Calculated properties

7 at.% F-doped silica glass (SiOF) modeled as Si36F8O68, reaction Si-O + HBr → Si-Br + H-O of one molecule with one Si-O bond, scission of a representative 1.62 Å bond, with 4 O around the attacked silicon and 2 Si subtending 150° at the leaving oxygen; transition-state theory on r²SCAN+rVV10 (remark: not checked against measurements; the glass is a bond-switching model; may be several orders of magnitude too high; rough, as the saddle's unstable mode wasn't resolved; no tunnelling or back reaction); log₁₀ of the elementary-step rate constant in s⁻¹ once the molecule has reached the bond, at 25 °C: -18.5; log10 per-bond rate (s⁻¹, equilibrated with 1 bar of gas, 25 °C): -24.0
outward O diffusion at the Ni-terminated (100) facet of δ-Ni2Si, b<a<c axes, O at 1.9 atoms per nm², from the minimum-energy site in the 0–2.15 Å depth range to the minimum-energy site at the surface; BEEF-vdW + harmonic transition-state theory on rescaled rev-vdW-DF2 geometries and vibrations (remark: not checked against measurements; a whole plane shifted sideways, so it may depend on the slab's size); decimal logarithm of the rate constant k in reciprocal seconds at 200 °C: 10.7; decimal logarithm of the rate constant k in reciprocal seconds at 300 °C: 11.1; decimal logarithm of the rate constant k in reciprocal seconds at 400 °C: 11.4
N in-diffusion at Sc-terminated ScSi(010), axes c < a < b, the most weakly bound atom of an adsorbed layer of 10.3 N atoms/nm² (6 per cell), with the others left on the surface, from its most stable site up to 2.15 Å deep to that 2.15 to 4.3 Å deep; BEEF-vdW + harmonic transition-state theory on rescaled rev-vdW-DF2 geometries and vibrations (remark: not checked against measurements); decimal logarithm of the rate constant k in reciprocal seconds at 200 °C: -0.6; decimal logarithm of the rate constant k in reciprocal seconds at 300 °C: 1.8; decimal logarithm of the rate constant k in reciprocal seconds at 400 °C: 3.5
Cl out-diffusion at the Si/Ti-terminated Ti5Si3(0001) surface, 2.1 Cl atoms/nm², from the lowest-energy site at a depth of 2.15–4.3 Å to the lowest-energy site within 2.15 Å below the surface; rev-vdW-DF2 + harmonic transition-state theory (remark: not checked against measurements); decimal logarithm of the rate constant k in reciprocal seconds at 200 °C: -21.9; decimal logarithm of the rate constant k in reciprocal seconds at 300 °C: -15.8; decimal logarithm of the rate constant k in reciprocal seconds at 400 °C: -11.6